First-principles data

HCl-dosed β-Si₃N₄(0001) with 6.0 nm⁻² OH and 6.0 nm⁻² NH, at HCl coverage 1.3 nm⁻², 1.50 nm² cell by r2SCAN+rVV10 (remark: a rebuilt layer, which a real surface needn't reach; the starting surface has a lower form) → mean Bader charge before modification of surface Si bonded to 1 Cl of the added atoms 3.25 e, mean QTAIM (Bader) atomic charge of surface Si in the modified surface, 1 added Cl attached 3.24 e, initial mean bond distance to back-bonded N neighbors, intact bonds, for surface Si that takes up 1 added Cl 1.716 Å, dbb(Si–N), mean over intact back bonds, after modification, surface Si bonded to 1 added Cl 1.707 Å